Calculated properties

CuU3O10 (space group P-1); DFT-r2SCAN; elastic constant (C24) 21.2 GPa; elastic constant (C25) 16.2 GPa; elastic constant (C26) -46.1 GPa; elastic constant (C34) 22.2 GPa; elastic constant (C35) 47.7 GPa; elastic constant (C36) -38.7 GPa